Simulation summary

Calculations on 197Au Mössbauer spectroscopy of NiAuS<sub>2</sub> (P6<sub>3</sub>/mmc, No. 194) with r2SCAN yield a quadrupole splitting (Au) of -4.78 mm/s, a field gradient Vzz (Au) of -45.1 ×10²¹ V/m² and a field gradient's asymmetry (Au) of 0.00. With r2SCAN, we obtain for GdIr<sub>4</sub>B<sub>4</sub> (P4<sub>2</sub>/n, No. 86) a field gradient Vzz (Ir) of 11.4 ×10²¹ V/m² and a field gradient's asymmetry (Ir) of 0.95. Calculations on 189Os Mössbauer spectroscopy of La<sub>3</sub>Os (Pnma, No. 62) with r2SCAN yield a quadrupole coupling (Os) of 20.08 mm/s, a field gradient Vzz (Os) of 28.2 ×10²¹ V/m² and a field gradient's asymmetry (Os) of 0.23. With r²SCAN with HSE06 band edges, we obtain for Ge<sub>As</sub> in Ba<sub>3</sub>As<sub>2</sub>P<sub>4</sub>O<sub>16</sub> (C2/c, No. 15) (under the most favorable growth conditions for the defect) a formation energy with Fermi level at valence band top (charge +1) of -0.57 eV. With r²SCAN+SOC, we obtain for Ag3CrTi3S8 (R-3m) a magnetic anisotropy constant of 0.010 MJ/m³ and a magnetic anisotropy energy of 0.017 meV per magnetic atom. Calculations on TlFe<sub>2</sub>S<sub>3</sub> (P2<sub>1</sub>/m, No. 11) with r2SCAN yield a slowest magnon speed of 3.4 km/s. With r²SCAN with HSE06 band edges, we obtain for a vanadium atom occupying a molybdenum lattice site in Bi<sub>14</sub>Mo<sub>5</sub>O<sub>36</sub> (C2, No. 5) (Wyckoff 4c, x = 0.16, y = 0.52, z = 0.9) (remark: further charges may be stable) a transition level above valence band (+1/-1) of 0.88 eV and a transition level below conduction band (+1/-1) of 2.76 eV. Calculations on bismuth(0001) in contact with α-silicon nitride-structured silicon nitride (10−10) with r²SCAN+rVV10 with HSE06 band edges yield an electron barrier of 3.43 eV. With r2SCAN, we obtain for SrCrTeO<sub>6</sub> (P312, No. 149) a rms displacement along one axis at 298 K (Sr) of 0.090 Å, a rms displacement along one axis at 298 K (Cr) of 0.072 Å, a rms displacement along one axis at 298 K (Te) of 0.068 Å and a rms displacement along one axis at 298 K (O) of 0.090 Å. With r2SCAN, we obtain for V5Ru4Ir (P4/mmm) a Curie temperature of 142 K. With r²SCAN+rVV10 and r²SCAN, we obtain for Ag<sub>2</sub>TeSe<sub>2</sub>S (Cc, No. 9) an electron polaron mass of 0.46 m_e. Calculations on Co2P2O7 (P21/c) (at 300 K) with r²SCAN+U yield a heat capacity weighted anharmonic linewidth percent of frequency of 4.6. Calculations on SrZnPu<sub>2</sub>N<sub>4</sub> (Cmcm, No. 63) with r2SCAN yield a cohesive energy of 4.78 eV/atom and a density of 9.63 g/cm³. With r²SCAN with hybrid band edges, we obtain for amorphous Ti0.8Ta0.2O2.1 on Si (remark: a learned potential made the glass; this method failed its lab check) an electron barrier of 0.443 eV. With r2SCAN, we obtain for NiAu<sub>4</sub> (C2/m, No. 12) a volume of 16.3 Å³/atom. With HSE06+SOC, we obtain for holes in CaMg5Bi4 (P-3m1) a Seebeck coefficient at 900 K (doping 1e+20 per cm³) of 32 μV/K. Calculations on BaMnPtO<sub>6</sub> (P312, No. 149) with r²SCAN shifted to the HSE06 gap yield a refractive index at 589 nm of 1.46. Calculations on Ba<sub>6</sub>PdAs<sub>2</sub> (C2/m, No. 12) with r²SCAN+rVV10 yield a plasma frequency of 0.71 eV, a rms Fermi velocity of 1.88 ×10⁵ m/s, a resistivity times mean free path of 201 ×10⁻¹⁶ Ω m², a lowest plasma frequency of 0.34 eV, a highest plasma frequency of 0.85 eV and a resistivity times mean free path along best axis of 132 ×10⁻¹⁶ Ω m². With r²SCAN shifted to the HSE06 gap, we obtain for BeCN<sub>2</sub> (I-4m2, No. 119) a Abbe number of 42. Calculations on TlAgRhF<sub>6</sub> (P312, No. 149) with r2SCAN yield an effective density of valence states at 300 K of 9.9e+20 per cm³ and a distance to the valence top of the other spin of 0.12 eV. Calculations on 193Ir Mössbauer spectroscopy of RhIrGaAl (P4mm, No. 99) with r2SCAN yield a quadrupole splitting (Ir) of -0.41 mm/s, a field gradient Vzz (Ir) of -2.65 ×10²¹ V/m² and a field gradient's asymmetry (Ir) of 0.00. With r2SCAN, we obtain for La<sub>5</sub>V<sub>3</sub>O<sub>7</sub>S<sub>6</sub> (Pmmn, No. 59) a mean Bader basin volume (La) of 18.3 Å³, a mean Bader basin volume (V) of 8.7 Å³, a mean Bader basin volume (O) of 12.4 Å³ and a mean Bader basin volume (S) of 24.4 Å³. With r2SCAN, we obtain for ZrIr<sub>2</sub>Zn (P4/mmm, No. 123) a quadrupole coupling size (Ir) of 416 MHz and a highest NQR line (Ir) of 208 MHz. Calculations on Ca<sub>5</sub>TaN<sub>4</sub>F<sub>2</sub> (Amm2, No. 38) with r2SCAN yield an electrons per atom (filled shells, Ta 5d) of 2.9, a band centre from the valence band top (filled shells, Ta 5d) of -4.31 eV, an electrons per atom (filled shells, N 2p) of 4.6, a band centre from the valence band top (filled shells, N 2p) of -3.35 eV, an electrons per atom (filled shells, F 2p) of 5.8 and a band centre from the valence band top (filled shells, F 2p) of -7.92 eV. Calculations on BaPdPtSb<sub>2</sub> (I4/mmm, No. 139) with r²SCAN+rVV10 yield a field gradient Vzz (Pt) of -3.72 ×10²¹ V/m² and a field gradient's asymmetry (Pt) of 0.00. With HSE06, we obtain for Cu2AlCl6 (Ibam) a calculated band gap of 0.28 eV. Calculations on Cr on CdZnTe2(001) with r2SCAN yield an interface energy of 2.10 J/m². With r2SCAN, we obtain for NbO<sub>2</sub> (P2<sub>1</sub>/c, No. 14) a hole polaron mass of 4.8 m_e. Calculations on CoRu<sub>5</sub>Ir<sub>6</sub> (Immm, No. 71) with r2SCAN yield a field gradient Vzz (Co) of -1.29 ×10²¹ V/m², a quadrupole coupling size (Co) of 13.1 MHz and a highest NQR line (Co) of 2.78 MHz. With r²SCAN+U, we obtain for BaEu2CoO5 (Immm) an absorption of a small sphere in water (400 to 700 nm) of 2.9 μm²/μm³ and an absorption of a small sphere in water (700 to 1350 nm) of 5.7 μm²/μm³. Calculations on Hf<sub>6</sub>Pt<sub>7</sub>Al<sub>16</sub> (Fm-3m, No. 225) with r2SCAN yield a field gradient Vzz (Hf) of 9.97 ×10²¹ V/m², a quadrupole coupling size (Hf) of 812 MHz and a highest NQR line (Hf) of 174 MHz. With HSE06+SOC, we obtain for p-type conduction in BaGaAlS<sub>4</sub> (P4/nbm, No. 125) a Seebeck coefficient at 900 K (doping 1e+18 per cm³) of 737 μV/K, a Seebeck coefficient at 900 K (doping 1e+19 per cm³) of 539 μV/K, a Seebeck coefficient at 900 K (doping 1e+20 per cm³) of 342 μV/K and a Seebeck coefficient at 900 K (doping 1e+21 per cm³) of 154 μV/K.